Simulation summary

Compound, Method, Remark, Valence offset (film less substrate) [eV], Conduction offset (film less substrate) [eV]
cesium peroxide (010) (Immm)/barium aluminate (0001) (P6322) interface, r2SCAN+rVV10 with HSE06 band edges, -, 2.74, 0.34
"AlGaAs2(112) (P-4m2) [zincblende (110)]/InGaP2(112) (P-4m2) [zincblende (110)] interface, coincidence cell 2", r2SCAN+rVV10, not checked against measurements, 0.10, 0.09